Computed values

- gaseous IrCp(CO)(NH3), name: ammine(carbonyl)(cyclopentadienyl)iridium: G0W0@ωB97X-D3(BJ)//ωB97X-D3(BJ) (remark: not checked against measurements) IE of occupied level 7, numbered from the top with degenerate levels merged 12.9 eV, IE of occupied level 8, numbered from the top with degenerate levels merged 13.4 eV, IE of occupied level 9, numbered from the top with degenerate levels merged 13.8 eV, IE of occupied level 10, numbered from the top with degenerate levels merged 13.9 eV, IE of occupied level 11, numbered from the top with degenerate levels merged 14.0 eV, IE of occupied level 12, numbered from the top with degenerate levels merged 14.4 eV
- gaseous GeH2(iBu), name: dihydrido(isobutyl)germanium: G0W0@ωB97X-D3(BJ)//ωB97X-D3(BJ) (remark: not checked against measurements) IE of occupied level 7, numbered from the top with degenerate levels merged 12.3 eV, IE of occupied level 8, numbered from the top with degenerate levels merged 12.7 eV, IE of occupied level 9, numbered from the top with degenerate levels merged 13.7 eV, IE of occupied level 10, numbered from the top with degenerate levels merged 14.6 eV, IE of occupied level 11, numbered from the top with degenerate levels merged 15.2 eV, IE of occupied level 12, numbered from the top with degenerate levels merged 15.9 eV
- gaseous SiEt(NMe2), name: (dimethylamido)(ethyl)silicon: G0W0@ωB97X-D3(BJ)//ωB97X-D3(BJ) IE of occupied level 7, numbered from the top with degenerate levels merged 13.7 eV, IE of occupied level 8, numbered from the top with degenerate levels merged 14.1 eV, IE of occupied level 9, numbered from the top with degenerate levels merged 15.1 eV, IE of occupied level 10, numbered from the top with degenerate levels merged 15.5 eV, IE of occupied level 11, numbered from the top with degenerate levels merged 15.8 eV, IE of occupied level 12, numbered from the top with degenerate levels merged 16.8 eV
- gaseous MnI(CO)2, name: dicarbonyliodomanganese: G0W0@ωB97X-D3(BJ)//ωB97X-D3(BJ) (remark: not checked against measurements) IE of occupied level 7, numbered from the top with degenerate levels merged 10.3 eV, IE of occupied level 8, numbered from the top with degenerate levels merged 10.9 eV, IE of occupied level 9, numbered from the top with degenerate levels merged 11.4 eV, IE of occupied level 10, numbered from the top with degenerate levels merged 11.4 eV, IE of occupied level 11, numbered from the top with degenerate levels merged 15.4 eV, IE of occupied level 12, numbered from the top with degenerate levels merged 15.8 eV
- gaseous RuCpEt(CO), name: carbonyl(cyclopentadienyl)(ethyl)ruthenium: G0W0@ωB97X-D3(BJ)//ωB97X-D3(BJ) (remark: not checked against measurements) IE of occupied level 7, numbered from the top with degenerate levels merged 12.7 eV, IE of occupied level 8, numbered from the top with degenerate levels merged 13.2 eV, IE of occupied level 9, numbered from the top with degenerate levels merged 13.7 eV, IE of occupied level 10, numbered from the top with degenerate levels merged 13.9 eV, IE of occupied level 11, numbered from the top with degenerate levels merged 14.2 eV, IE of occupied level 12, numbered from the top with degenerate levels merged 14.6 eV
- gaseous CH2FCF2, name: 1,1,2-trifluoroethyl radical: G0W0@ωB97X-D3(BJ)//ωB97X-D3(BJ) (remark: not checked against measurements) IE of occupied level 7, numbered from the top with degenerate levels merged 17.3 eV, IE of occupied level 8, numbered from the top with degenerate levels merged 17.7 eV, IE of occupied level 9, numbered from the top with degenerate levels merged 17.8 eV, IE of occupied level 10, numbered from the top with degenerate levels merged 18.3 eV, IE of occupied level 11, numbered from the top with degenerate levels merged 19.1 eV, IE of occupied level 12, numbered from the top with degenerate levels merged 19.3 eV
- gaseous BH(NEt2), name: (diethylamido)hydridoboron: G0W0@ωB97X-D3(BJ)//ωB97X-D3(BJ) (remark: not checked against measurements) IE of occupied level 7, numbered from the top with degenerate levels merged 14.3 eV, IE of occupied level 8, numbered from the top with degenerate levels merged 14.6 eV, IE of occupied level 9, numbered from the top with degenerate levels merged 15.2 eV, IE of occupied level 10, numbered from the top with degenerate levels merged 15.5 eV, IE of occupied level 11, numbered from the top with degenerate levels merged 16.5 eV, IE of occupied level 12, numbered from the top with degenerate levels merged 17.5 eV
- gaseous TiF4(PH3), name: tetrafluoro(phosphine)titanium: G0W0@ωB97X-D3(BJ)//ωB97X-D3(BJ) (remark: not checked against measurements) IE of occupied level 7, numbered from the top with degenerate levels merged 16.3 eV, IE of occupied level 8, numbered from the top with degenerate levels merged 22.2 eV, IE of occupied level 9, numbered from the top with degenerate levels merged 35.9 eV
- gaseous CoCp(C2Me2), name: (2-butyne)(cyclopentadienyl)cobalt: G0W0@ωB97X-D3(BJ)//ωB97X-D3(BJ) (remark: not checked against measurements; a ground state's spin is unsure) IE of occupied level 7, numbered from the top with degenerate levels merged 9.1 eV, IE of occupied level 8, numbered from the top with degenerate levels merged 9.6 eV, IE of occupied level 9, numbered from the top with degenerate levels merged 10.0 eV, IE of occupied level 10, numbered from the top with degenerate levels merged 10.0 eV, IE of occupied level 11, numbered from the top with degenerate levels merged 10.1 eV, IE of occupied level 12, numbered from the top with degenerate levels merged 10.4 eV
- gaseous GeHBr3, name: tribromogermane: G0W0@ωB97X-D3(BJ)//ωB97X-D3(BJ) (remark: not checked against measurements) IE of occupied level 7, numbered from the top with degenerate levels merged 24.5 eV, IE of occupied level 8, numbered from the top with degenerate levels merged 25.3 eV
- gaseous HCOCl, name: formyl chloride: G0W0@ωB97X-D3(BJ)//ωB97X-D3(BJ) (remark: not checked against measurements) IE of occupied level 7, numbered from the top with degenerate levels merged 21.1 eV, IE of occupied level 8, numbered from the top with degenerate levels merged 26.6 eV, IE of occupied level 9, numbered from the top with degenerate levels merged 34.1 eV
- gaseous Hf(NMe2)(OH)3, name: (dimethylamido)trihydroxohafnium: G0W0@ωB97X-D3(BJ)//ωB97X-D3(BJ) (remark: not checked against measurements) IE of occupied level 7, numbered from the top with degenerate levels merged 13.6 eV, IE of occupied level 8, numbered from the top with degenerate levels merged 14.9 eV, IE of occupied level 9, numbered from the top with degenerate levels merged 15.2 eV, IE of occupied level 10, numbered from the top with degenerate levels merged 15.5 eV, IE of occupied level 11, numbered from the top with degenerate levels merged 16.3 eV, IE of occupied level 12, numbered from the top with degenerate levels merged 16.9 eV